Calculated properties

Q: What does HSE06 on r²SCAN geometries give for an O atom (bonded to 1 In and 2 Ga; 3.04 Å from the defect) at an O vacancy holding one H (charge +1; as H on metal; the missing O was bonded to 1 In, 1 Ga and 1 Zn; nearest metals In at 1.7 Å, Ga at 2.1 Å, Zn at 2.2 Å, Zn at 2.8 Å and Ga at 3.0 Å) in amorphous InGaZnO4 (cooled at 3 K/ps) (remark: such values missed their lab check; a learned potential made the glass)?
A: The ¹⁷O C_Q is 4.86 MHz.